First-principles data

Y₂Ge₅(112) (Pmmn, orthorhombic) | PET-MAD | machine learning force field (MLFF) energy of nondissociative H₂O adsorption at MLFF-relaxed geometries -1.07 eV